NiPt in P-3m1 by DFT-r2SCAN (remark: the magnetic order is undecided) → net spin moment 0.0 μB per atom; vs observed: NiPt (disordered, Fm-3m): saturation moment per atom 0.25 μB (disordered, vibrating sample magnetometer)
Cs4NbAlSb4 in I222, interstitial hydrogen atom (H_i) by r²SCAN+rVV10, against HSE06's band edges → defect donor level below the conduction band edge 0.62 eV, energy of the defect's acceptor level (E_VBM = 0) 0.21 eV, depth of the defect's deepest level from the nearer band edge 0.21 eV, formation energy of interstitial H⁺ with the Fermi level at the valence band maximum 1.24 eV
RbTi5O8 (2 0 -1) surface in C2/m by DFT-r2SCAN → adsorption energy of intact H2 (r²SCAN) -0.20 eV
Na2CaAl2SiO4(PO4)2 in Cc by DFT-r2SCAN → G 68 GPa, Young's modulus (Y) 172 GPa
HfW2N4 in Pnnm, (100) surface by DFT-r2SCAN → IP 2.7 eV
ramsdellite TiO2 in Pnma by r²SCAN+U → heat of formation -3.2 eV per atom; vs observed: TiO2 (rutile, P42/mnm): formation enthalpy -944 kJ/mol (298 K)
Ti6NbV7S26 (0001) surface in P-3 by DFT-r2SCAN → surface energy σ 0.2 J/m²
CuZn2AlS4 in Pmn21 by DFT-HSE06 → heat of formation -1.0 eV per atom